Computed values

surface step Al(C₂H₅)₃* + ScI₃* → Al(C₂H₅)₃I* + ScI₂* on the Al/Sc-terminated (111) face of Al₃Sc; r2SCAN+rVV10//rev-vdW-DF2 (remark: this method puts whole depositions too far uphill); reaction energy with each species adsorbed separately 1.10 eV
hydroxylated α-cristobalite SiO₂(101) (4.9 OH/nm², single silanols), etch step (*O)SiF3 + NH3(g) → *OH + SiF3(NH2)(g) (NH3 breaking the last Si-O back bond; once the site has reacted with 2 HF), supercell cross-section 1.63 nm²; RPBE//r2SCAN+rVV10 (remark: r2SCAN+rVV10 missed its lab check on barriers; a higher saddle may lie on the way; a lower path may exist); E(TS) − E(adsorbed reactants) 1.29 eV; barrier height relative to the separated reactants 0.99 eV; E_a,rev (from adsorbed products) 0.79 eV; maximum energy increase from any state to any later state along the reaction path, counting desorption 1.29 eV
silicon (space group Fd3̄m), ordered alloy formed by replacing 1 out of every 8 Si atoms with Ge, neutral Si₇Ge supercell, space group P4̄3m, uniaxial tension along [111], all other stress components relaxed; HSE06 on r2SCAN geometries (remark: on a coarse k-mesh that may miss the band edges); band gap at the r2SCAN peak stress (highest occupied to lowest unoccupied level, zero if the solute adds carriers) 0.00 eV
LuPd₂Ge (space group Pnma), DFT structure at the r2SCAN level, a axis longest and c shortest; LAK; ρλ along the a axis at constant λ 41.9 ×10⁻¹⁶ Ω m²; ρλ along the b axis at constant λ 21.4 ×10⁻¹⁶ Ω m²; ρλ along the c axis at constant λ 46.0 ×10⁻¹⁶ Ω m²; ρ·λ (constant-MFP model, with ρ taken as 3/Tr σ) 32.5 ×10⁻¹⁶ Ω m²
the first transition state in the aqueous oxidation of the Si-H bond of Si(OSiH3)3-H (a cluster model of silicon's native oxide) by ClO⁻, 3 further explicit waters, etchant at 1 mol/L, multistep oxidation; at this point: Si-O forms; ωB97M-V/SMD//B3LYP-D4; Si-H Wiberg bond order (bond to the leaving group) 0.84; charge of the central Si in Knizia's intrinsic atomic orbital scheme 1.64 e; partial charge on the leaving hydrogen from intrinsic atomic orbital analysis -0.20 e; Wiberg index of the developing Si···O bond 0.16
Li–Bi pair (neutral atoms, isolated), lowest-energy electronic solution found; scalar-relativistic r2SCAN; energy of the second-lowest electron configuration found relative to the lowest at r = 2.2 Å 0.40 eV; energy of the second-lowest electron configuration found relative to the lowest at r = 2.4 Å 0.61 eV
gaseous WO(OMe)⁺, triplet, cation of: methoxooxotungsten; ωB97M-V//ωB97X-D3(BJ) (remark: the singlet is spin-contaminated, so the true gap may differ much; a ground state's spin is unsure); triplet-to-singlet electronic energy change 0.11 eV
gas-phase reaction In(OMe)3 + H2S → In(OMe)2(SH) + MeOH; transition-state theory on ωB97M-V//PBE0-D3(BJ) (remark: not checked against measurements; the reactants first form a complex; the barrier from the reactants' complex may be much higher; at the collision or kT/h limit); log10 of the effective first-order rate constant in s⁻¹ for 100 Pa of coreactant at 200 °C 6.8
Al(CH₃)₃ + SiHCl₃ → Al(SiCl₃)(CH₃)₂ + CH₄ (silylation, gas phase); ωB97M-V//ωB97X-D3(BJ) (remark: not checked against measurements); ΔH‡(298 K) relative to separated reactants on the singlet surface 120.6 kJ mol⁻¹
wurtzite-type GaN with gadolinium substituted on 16.7% of the cation sites, (0001) film, -3% biaxial strain, Ga₄₀Gd₈N₄₈ SQS cell, homogeneous polarization switching via the h-BN-like structure; HSE06 on r2SCAN+rVV10 geometries (remark: 4f levels left out); calculated E_g (at the transition state) 2.26 eV
TiF₄ on the bare molybdenum (110) surface, molecular adsorption, coverage 0.89 nm⁻²; vdW-DF2; minimum Ti-Mo distance between adsorbate Ti and surface Mo 2.73 angstrom
the gas-phase ion-pair formation e⁻ + As(OH) → As⁺ + OH⁻ + e⁻; r2SCAN-D4//ωB97X-D3(BJ) (remark: not checked against measurements; an atom's spin-orbit lowering may be too small); 0 K thermochemical limit for the reaction 11.60 eV
amorphous indium gallium oxide with an atomic In:Ga ratio of 1:5, In atom (bonded to 6 O; 4.00 Å from the defect) at an O vacancy (charge 0; the missing O was bonded to 3 Ga; nearest metals Ga at 1.5 Å, Ga at 1.6 Å, Ga at 2.2 Å, Ga at 3.5 Å and Ga at 3.9 Å); HSE06 on r2SCAN geometries (remark: such values missed their lab check, which had only other elements; a learned potential made the glass); ¹¹⁵In quadrupolar coupling constant C_Q -266 MHz
Ti₂AlN (space group P6₃/mmc), Siᵢ center; optB86b-vdW on r2SCAN geometries (remark: not checked against measurements); solution energy of Si relative to bulk Si 1.38 eV
SrCu2Sb2 (space group P4/nmm), r2SCAN structure; r2SCAN with spin–orbit coupling + Boltzmann transport with a constant mean free path (remark: the same calculation in r2SCAN missed its lab check; so anisotropic that a polycrystal's value can lie far from the mean); normal Hall coefficient at 295 K (low field along a, negative for n-type conduction) 7.47 ×10⁻¹⁰ m³/C; low-field ordinary Hall coefficient R_H at 295 K for B ∥ c 2.71 ×10⁻¹⁰ m³/C; ordinary R_H at 295 K (low-field limit, directional average, negative if electron-like) 5.88 ×10⁻¹⁰ m³/C
Si₃₆N₂₂C₂₈H₅₄ model of a-SiCN:H at 39 at% H, reaction Si-N + H2O → Si-OH + H-N of one molecule with one Si-N bond, one bond picked for low E_TS, r = 1.77 Å, attacked Si coordination: 2 N + 2 C, leaving N coordination: 1 H + 2 Si at 116°/118° to the bond; transition-state theory on r2SCAN+rVV10 (remark: not checked against measurements; the glass is a bond-switching model; leaves out any barrier to the bond's final parting; no tunnelling or back reaction); log10 of the frequency factor in s⁻¹ at 900 °C, zero-point term included 11.3
MeOH adsorbed on bare MgO(100), coverage 0.71 per nm², intact; RPBE-D3//r2SCAN+rVV10; adsorption energy, defined as E(adsorbate/surface) − E(surface) − E(free adsorbate) -0.65 eV
P substituting for Ti at the coincidence interface of C54 TiSi2(001) with Si-terminated 3C-SiC(111), solute coverage of one atom per 0.59 nm², surface unit cells matched 3:7, relative rotation 10.7°, 1.6% and 1% strain on SiC, a < b < c setting; DFT (r2SCAN) (remark: not checked against measurements; an idealized interface, with no sites tried inside the SiC; the two sides sheared, so it depends on the coverage; the solute relaxes over 1 Å off that site); lowest segregation energy, referenced to a substitutional site in bulk TiSi₂ (negative values favour segregation) -2.91 eV
adsorbed W(CH₃)₄ on Si-terminated tetragonal WSi₂(112); optB88-vdW//rev-vdW-DF2 (remark: the same calculation in rev-vdW-DF2 missed its lab check; some starts fell apart, so it may be short-lived); formation energy with W(s), CH₄(g) and H₂(g) as reference states 3.24 eV
the gas-phase dissociative electron attachment e⁻ + Y(NH2)3 → Y(NH2)2⁻ + NH2; ωB97M-V//ωB97X-D3(BJ) (remark: not checked against measurements); 0 K thermochemical limit for the reaction 3.49 eV
surface step Al(C₂H₅)₃Cl* + Rh(PF₃)₂* → Al(C₂H₅)₂Cl* + Rh(C₂H₅)(PF₃)₂* on the Al/Rh-terminated (110) face of RhAl; harmonic transition-state theory on r2SCAN+rVV10//rev-vdW-DF2 (remark: the same calculation in rev-vdW-DF2 missed its lab check on barriers; only an estimate, as no saddle converged; further bonds break past the saddle); common logarithm of the rate constant of the forward reaction in s⁻¹ per site, at 200 °C and unit coverages 0.8; common logarithm of the rate constant of the forward reaction in s⁻¹ per site, at 300 °C and unit coverages 2.8; common logarithm of the rate constant of the forward reaction in s⁻¹ per site, at 400 °C and unit coverages 4.2; lg(k_rev/s⁻¹) at 300 °C, site-normalised, unit coverages -0.6
tantalum hemicarbide (space group P3̄m1), H bound to the C vacancy, H in 6-fold Ta coordination; DFT (r2SCAN) (remark: not checked against measurements); binding energy E_b between the vacancy and the H interstitial (zero-point vibrations omitted, positive if binding is favourable) 0.44 eV; binding energy E_b between the vacancy and the H interstitial (zero-point vibrations included, positive if binding is favourable) 0.58 eV
clean W(110), reaction Mo(NtBu)2(NMe2)2 → Mo(NtBu)2(NMe2)* + NMe2* (Mo(NtBu)2(NMe2)2 = bis(tert-butylimido)bis(dimethylamido)molybdenum) at a full inhibitor layer of bis(dimethylamino)dimethylsilane (bound by SiMe2(NMe2)2 → SiC4H12N* + C2H6N*; 1.3 per nm²), less one molecule per cell,, 1.48 nm² slab cell, gas phase at 10 Pa; transition-state theory on r2SCAN+rVV10 (remark: not checked against measurements; an unconfirmed saddle; the inhibitors move aside, over an unknown barrier; with estimated vibrations); base-10 logarithm of the per-site net rate in s⁻¹ at 150 °C, assuming no competing reactions 4.2; base-10 logarithm of the per-site net rate in s⁻¹ at 250 °C, assuming no competing reactions 4.1; base-10 logarithm of the per-site net rate in s⁻¹ at 350 °C, assuming no competing reactions 4.1
clean Ru(0001), bis(ethylcyclopentadienyl)ruthenium adsorbed on a full inhibitor layer of pyridine (bound by pyridine → pyridine*; 2.5 per nm²), less one molecule per cell,, simulation cell cross-section 1.57 nm²; r2SCAN+rVV10 (remark: not checked against measurements); adsorption energy of the intact molecule, negative when bound -1.27 eV